Computed values

Calculations on the (10-10) facet of Hf2Mn3Ge in P6_3/mmc, hexagonal (8.5 Å slab) with SevenNet-0 (machine-learned potential) yield a surface formation energy of 2.06 J/m². With HSE06 hybrid DFT, we obtain for the (11-20) facet of HfZr2NbN4 in R-3m, rhombohedral (4.8 Å slab) (remark: doubtful: it includes the strain energy of another functional's geometry) a surface formation energy of 2.80 J/m². Calculations on the (0 1 0) facet of BaAgVTe3 in P2_1/m, monoclinic (8.5 Å slab) with MS1 (remark: doubtful: it includes the strain energy of another functional's geometry) yield a surface formation energy of 0.40 J/m². Calculations on the (1 0 1) facet of Mg3AuAg2 in P4/mmm, tetragonal (9.3 Å slab) with GGA-PBEsol yield a surface formation energy of 1.19 J/m². With TM, we obtain for the (111) surface of YbPb3 in Pm-3m (8.3 Å film) (remark: doubtful: it includes the strain energy of another functional's geometry) a surface formation energy of 0.68 J/m². Calculations on the (1 0 0) facet of GaB2P3 in Imm2, orthorhombic (5.1 Å slab) with HSE06 hybrid DFT yield a surface formation energy of 1.32 J/m². With GGA-PBEsol, we obtain for the (010) surface of Ca2MnBiO6 in C2/m (11.1 Å film) (remark: not the ground state; doubtful) a surface formation energy of 0.64 J/m². Calculations on the (1 1 0) facet of Mg2AuAg in Fm-3m, cubic (13.8 Å slab) with GGA-PBEsol yield a surface formation energy of 1.00 J/m².